[r2SCAN] Ga3YSr (Cmcm, No. 63) (remark: metallic, and in good metals electrons carry most of the heat): bulk over shear modulus = 1.50, longitudinal sound speed = 4.61 km/s, transverse sound speed = 2.74 km/s, mean sound speed = 3.03 km/s, Debye temperature = 310 K, minimum lattice thermal conductivity = 0.66 W/(m K)